Q: What does PBEsol give for Ba3Mn2O3S4 [P63] (on the lattice of Ba3V2O3S4)?
A: The DOS within ~0.4 eV of E_F is 0.390 states/eV per atom, the spin polarization near the Fermi level is 34.75 % and the highest spin moment of any atom is 3.100 Bohr magnetons.

Task: estimate the r2SCAN result for GdNbO4 [I41/a].
Answer: highest spin moment of any atom 6.750 Bohr magnetons

Q: What does r2SCAN+D3(BJ) give for Ga4Se3S [P63mc] (at a pressure of 4.5 GPa)?
A: The electron effective mass m* is 0.36 m₀.

Task: estimate the vdW-DF2 result for CuSbN2 [I-42d].
Answer: C44 54.44 GPa, ν_VRH 0.323, longitudinal wave speed c_L in a polycrystal 5.074 km s⁻¹, polycrystalline transverse sound velocity 2.594 km s⁻¹ and Θ_D (elastic) 351.6 K

Task: estimate the MS-PBEl result for TaAu3 [Fm-3m] (remark: doubtful: it includes the strain energy of another functional's geometry).
Answer: formation energy -0.04 eV per atom

Task: estimate the PBEsol result for FePt4Ni4 [I4/mmm].
Answer: lattice parameter along the a axis 7.821 Å, cell length c 3.726 Å, density ρ 15.61 g/cm³ and mean NN distance 2.512 Å

Task: estimate the r2SCAN+rVV10 result for Mn2Pd3Ag4Au2 [C2/m] (FM) (remark: doubtful: it includes the strain energy of another functional's geometry).
Answer: formation energy -0.21 eV per atom

Task: estimate the HSE06 result for Ba2IrO4 [I4/mmm].
Answer: mean atomic volume 15.1 Å3/atom

Q: What does BEEF-vdW give for CsRbH2Cl4 [I422] (at 0.5 GPa)?
A: The electron effective mass m* is 0.46 m₀.

Q: What does r2SCAN give for CuAg [P21/m]?
A: The calculated energy band gap is 0.00 eV.

Q: What does rev-vdW-DF2 give for In3GaTeSe2S [Cm] (Cm-ordered, unlike-pair fraction 0%)?
A: The formation energy is -0.45 eV per atom.

Q: What does WC give for Pb3ZnSe2Te2 [Pmm2] (lattice fixed to that of Hg3ZnSe2Te2)?
A: The calculated energy band gap is 0.00 eV.